cubic Mn₃Fe₈Si₅ in Pm3̄m, neutral Si antisite on the Fe site, 32 atoms per supercell by PBEsol => density of states N(E) averaged over approximately E_F ± 0.4 eV 0.652 states/eV per atom, near-E_F spin polarization 76.40 %, net μ_spin per cell 20 μB, maximum local spin moment 2.526 μB
hexagonal Co₃Si in P6₃/mmc, Mo on the Co site, sublattice concentration 1/18 by r2SCAN => density of states N(E) averaged over approximately E_F ± 0.4 eV 1.027 states/eV per atom
orthorhombic FeSn₂ in Fmmm by PBEsol => density of states N(E) averaged over approximately E_F ± 0.4 eV 0.541 states/eV per atom, maximum local spin moment 1.687 μB; vs expt.: FeSn2 (tetragonal, I4/mcm): ordered moment = 1.6 μB (for Fe, neutron diffraction)
monoclinic TaWSiC₃ in Cm by BEEF-vdW => density of states N(E) averaged over approximately E_F ± 0.4 eV 0.396 states/eV per atom
tetragonal La₂Rh₄Ge₃Si in P4̄m2 by HSE06 => density of states N(E) averaged over approximately E_F ± 0.4 eV 0.449 states/eV per atom
VWBC in Pm by PBEsol => density of states N(E) averaged over approximately E_F ± 0.4 eV 0.497 states/eV per atom
YB2C in Pbam, P substituting for B (next to 1 B and 2 C), 1 in 16 by HSE06 => density of states N(E) averaged over approximately E_F ± 0.4 eV 0.184 states/eV per atom
Sn2S3Te in Pmc21 by r2SCAN => density of states N(E) averaged over approximately E_F ± 0.4 eV 0.104 states/eV per atom
orthorhombic IrCoNiAl₃ in Amm2 by r2SCAN => density of states N(E) averaged over approximately E_F ± 0.4 eV 0.277 states/eV per atom, near-E_F spin polarization 26.65 %, maximum local spin moment 1.085 μB
triclinic Ba₂Sn₂Sb₃ in P1̄, neutral vacancy on the Sb sublattice (site 2 of 3), 28 atoms per supercell by HSE06 => density of states N(E) averaged over approximately E_F ± 0.4 eV 0.278 states/eV per atom
rhombohedral Ti₄VAl₂C₃ in R3̄m by v2-sregTM => density of states N(E) averaged over approximately E_F ± 0.4 eV 0.367 states/eV per atom
orthorhombic SrNi₂Ge₂ in Fmmm by HSEsol => density of states N(E) averaged over approximately E_F ± 0.4 eV 0.440 states/eV per atom
cubic ZrTa₂ in Fd3̄m, neutral vacancy on the Zr sublattice, 24 atoms per supercell by HSE06 => density of states N(E) averaged over approximately E_F ± 0.4 eV 1.043 states/eV per atom
delta3-MoN by HSE06 => density of states N(E) averaged over approximately E_F ± 0.4 eV 0.264 states/eV per atom
rhombohedral ZrTi₃NbN₅ in R3m, neutral Nb antisite on the Ti site (site 1 of 3), 40 atoms per supercell by r2SCAN (remark: doubtful: the cells may differ in a second way, such as a distortion that only some of them made, so their differences needn't come from the stated change) => density of states N(E) averaged over approximately E_F ± 0.4 eV 0.389 states/eV per atom
orthorhombic CuPd₅AuSn in Amm2 by LDA => density of states N(E) averaged over approximately E_F ± 0.4 eV 0.508 states/eV per atom
tetragonal Sr₂Ir₄ZnSn₃ in P4̄m2, neutral vacancy on the Ir sublattice (site 2 of 3), 30 atoms per supercell by PBEsol => density of states N(E) averaged over approximately E_F ± 0.4 eV 0.482 states/eV per atom
monoclinic Ba₂GeTe₅ in Cm, neutral vacancy on the Ba sublattice, 32 atoms per supercell by PBEsol => density of states N(E) averaged over approximately E_F ± 0.4 eV 0.374 states/eV per atom
rhombohedral Pt₃NiSe₈ in R3̄m by PBEsol => density of states N(E) averaged over approximately E_F ± 0.4 eV 0.254 states/eV per atom
rhombohedral GaAl₃PSb₃ in R3m by N12 => density of states N(E) averaged over approximately E_F ± 0.4 eV 0.058 states/eV per atom
orthorhombic Nb₅Si₂P in Fmmm, Zn on the Si site, sublattice concentration 1/8 by PBEsol => density of states N(E) averaged over approximately E_F ± 0.4 eV 0.471 states/eV per atom
Zr3TiFe4H4 in Fmm2 by r2SCAN (remark: doubtful: the cells may be in different spin or electronic states, so their differences needn't come from the stated change) => density of states N(E) averaged over approximately E_F ± 0.4 eV 0.442 states/eV per atom, polycrystalline shear modulus in the Voigt-Reuss-Hill approximation 69.53 GPa, isotropic Young's modulus in the Voigt–Reuss–Hill (VRH) scheme 175.3 GPa, TiFeH–ZrFeH mixing energy (Pmma endmembers as reference) -1.789 meV atom⁻¹
trigonal AlNbCN in P3m1 by r2SCAN => density of states N(E) averaged over approximately E_F ± 0.4 eV 0.160 states/eV per atom
tetragonal CaAg₂Zn₂ in I4/mmm by HSE06 => density of states N(E) averaged over approximately E_F ± 0.4 eV 0.365 states/eV per atom
MnRh4NiGa2 in P4/mmm, Fe substituting for Ni, 1 in 4 by r2SCAN => density of states N(E) averaged over approximately E_F ± 0.4 eV 0.390 states/eV per atom, near-E_F spin polarization -23.82 %, net μ_spin per cell 29.73 μB, maximum local spin moment 3.946 μB
rhombohedral Ta₆Mo in R3̄m, W on the Ta site (next to 3 Mo and 11 Ta), sublattice concentration 1/24 by HISS => density of states N(E) averaged over approximately E_F ± 0.4 eV 0.833 states/eV per atom
hexagonal YV₆Sn₆ in P6/mmm, In on the Sn site (6-fold site), 16.7% In doping by OFR2 => density of states N(E) averaged over approximately E_F ± 0.4 eV 0.691 states/eV per atom
tetragonal BaMg₂AuAg in I4mm by PBEsol => density of states N(E) averaged over approximately E_F ± 0.4 eV 0.521 states/eV per atom
monoclinic Ti₁₀CuSb₅ in C2, neutral H interstitial defect, 32 atoms per supercell by r2SCAN+D3(BJ)-ATM => density of states N(E) averaged over approximately E_F ± 0.4 eV 0.802 states/eV per atom
rhombohedral In₃Te₄ in R3̄m, Co on the In site (site 1 of 2), sublattice concentration 1/12 by r2SCAN => density of states N(E) averaged over approximately E_F ± 0.4 eV 0.293 states/eV per atom
cubic Ti₃Sn in Pm3̄m by LDA => density of states N(E) averaged over approximately E_F ± 0.4 eV 1.534 states/eV per atom
Sr2Zn3Ga4Ge in P-4m2, neutral Ge-on-Zn antisite (4-fold site), 30-atom cell by PBEsol => density of states N(E) averaged over approximately E_F ± 0.4 eV 0.294 states/eV per atom